Computed values

PET-MAD-S 1.6+D3(BJ) (machine-learned potential) run on MgBrAt [No. 12] (remark: without LO-TO splitting) finished: ω_max(Γ) = 258 cm^-1
rev-vdW-DF2 run on KOsOCl4 [P-1] (remark: doubtful: it relaxed to a cell whose proportions differ from the given one's by over 8%) finished: net spin moment = 0.13 μ_B/atom
HSE06 run on LaPd3In2 [No. 194] finished: mean density of states in a window of roughly ±0.4 eV centred on EF = 0.451 states/eV per atom
r2SCAN+D4 run on Ba2BiSbO6 [C2/m], (010) surface, 12.0 Å film (remark: doubtful: it includes the strain energy of another functional's geometry) finished: γ_surf = 1.02 J m-2
PBEsol run on Bi2InFeO6 [No. 146], neutral vacant bismuth site (site 1 of 2), cell size N_atoms = 30 (remark: doubtful: the moment doesn't fit the electron count, so bands are partly filled on this k-mesh) finished: total magnetic moment per cell = 11.81 μ_B, largest local spin magnetic moment μ_spin = 3.835 μ_B
HISS run on WMo5N6 [No. 155], neutral vacant tungsten site, cell size N_atoms = 48 finished: mean density of states in a window of roughly ±0.4 eV centred on EF = 0.391 states/eV per atom
r2SCAN run on Ag2SbAsSe2 [No. 31] finished: V/N = 27.5 A^3/atom
HSE06 run on (10-10) strontium zinc oxide surface [No. 152], 11.4 Å thin film finished: ionization potential = 5.28 eV
HSE06 run on TiVInC [No. 164], neutral vacant titanium site, 32-atom supercell, referenced to the pure elements (remark: doubtful: it includes the strain energy of another functional's geometry) finished: defect formation energy = 5.11 eV
HSE06 run on KTlS [P21/m] finished: calculated Eg^dir = 2.458 eV, hole eff. mass (directional harmonic avg.) = 0.964 mₑ
HISS run on (100) In5As2Sb3 surface [No. 44], 9.0 Å thin film (remark: doubtful: it includes the strain energy of another functional's geometry) finished: γ_surf = 0.50 J m-2
r2SCAN+rVV10 run on Ca2Ru3O8 [P1], N substituting for O (site 7 of 8), 1 in 16 finished: total magnetic moment per cell = 5 μ_B, largest local spin magnetic moment μ_spin = 1.319 μ_B